[PBEsol] Mo₂W₃Nb [P4/mmm, #123], Mn(W) (next to 8 W), 1 of 12 replaced: energy of substitution = 0.66 eV
[MACE-MPA-0 (machine-learned potential)] Ti₅Si [Cmmm, #65], Mn(Ti) (site 1 of 3), 1 of 30 replaced (remark: doubtful: it relaxed to a cell whose proportions differ from the given one's by over 8%): energy of substitution = 0.25 eV
[LDA] Zr₇C₂N₅ [P-1, #2], S(N) (site 1 of 3), 1 of 10 replaced (remark: doubtful: it includes the strain energy of another functional's geometry): energy of substitution = 2.23 eV
[BEEF-vdW] Sr2PbO4-type cadmium orthostannate, Al(Sn), 1 of 4 replaced (remark: doubtful: it includes the strain energy of another functional's geometry): energy of substitution = -1.17 eV
[PBEsol] L12 trinickel silicide, Fe(Si), 1 of 8 replaced: energy of substitution = 2.19 eV
[r2SCAN] Ta₄N₅ [I4/m, #87], Fe(Ta), 1 of 16 replaced: energy of substitution = 2.32 eV
[r2SCAN] Ga₆Y₂La [P-31m, #162], Ge(Ga), 1 of 18 replaced: energy of substitution = -0.11 eV
[LDA] In₃Sc₉N₂ [P-3m1, #164], Zn(In) (site 2 of 2), 1 of 6 replaced (remark: doubtful: it includes the strain energy of another functional's geometry): energy of substitution = 0.87 eV
[r2SCAN] La4MnOS6 [P63mc], N substituting for O, 1 in 4 (remark: not the ground state): energy of substitution = 5.05 eV
[PBEsol+D3] Al₃GaAs₂Sb₂ [P-4m2, #115], Zn(Ga), 1 of 4 replaced (remark: doubtful: it includes the strain energy of another functional's geometry): energy of substitution = 0.54 eV
[LDA] Cu2InBi2Se2O4 [I4/mmm], Ge substituting for In, 1 in 4 (remark: doubtful: it includes the strain energy of another functional's geometry): energy of substitution = 0.91 eV
[r2SCAN] SnZn₄Au₃Ca₂ [C222, #21], Pd(Au) (8-fold site), 1 of 9 replaced: energy of substitution = -0.41 eV